First-principles data

HSE06 gives trigonal O6 Pt1 Sr1 W1 (space group No. 149) a computed Eg of 3.4 eV. EAM (force field) predicts that monoclinic Au9 Ni2 Pt1 (space group No. 12) has a bulk modulus of 167 GPa. PET-MAD-S 1.6 (machine-learned potential) predicts that BeCd3S2Se2 (space group R3m) (-0.5% biaxial strain in the (10-10) plane) has a volume per atom of 24 Å3/atom. HSE12 predicts that monoclinic Ni6 Rh3 Sc2 Y1 (space group No. 12) (remark: doubtful: it relaxed to a cell whose proportions differ from the given one's by over 8%) has a computed Eg of 0.0 eV. HISS predicts that Al2InGaTe2SeS (space group Cm) has a computed Eg of 2.0 eV. HLE17 predicts that LaAs2O4Br (space group P4/mmm) (remark: doubtful) has a hole conductivity effective mass (directional harmonic mean) of 1.121 m_0. HSE06 predicts that tetragonal Cr1 Cs2 F5 (space group No. 123) has an ω_max(Γ) of the simulation cell of 562.0 cm^-1 and a highest spin magnetic moment among all atomic sites of 2.566 μB. r²SCAN gives rhombohedral Hg2 Se1 Te4 Zn3 (space group No. 160) a ρ_calc of 6.546 g/cm^3, an average nearest-neighbor distance ⟨dNN⟩ of 2.653 Å, a lattice parameter along the a axis of 4.394 Å, a unit-cell parameter c of 54.01 Å and a Hg-site bond length averaged over the 4 nearest neighbours of 2.740 Å. PET-MAD-S 1.6 (machine-learned potential) gives tetragonal Ta1 V4 (space group No. 87) a volume per atom of 15 Å3/atom. r²SCAN predicts that YLuV2Se8 (space group I-4) (-0.75% biaxial strain in the (001) plane) has a total energy per atom referenced to zero strain of 0.866 meV/atom and a mean in-plane stress (negative in compression) of -0.747 GPa. BEEF-vdW gives tetragonal Pt2 Y1 Zn1 (space group No. 139) a DOS within ~0.2 eV of EF of 0.375 states/eV per atom and an average Fermi velocity of 6.328 10⁵ m/s. vdW-DF3-opt2 gives trigonal Ca2 Mg1 Te3 (space group No. 164) a volume per atom of 30 Å3/atom.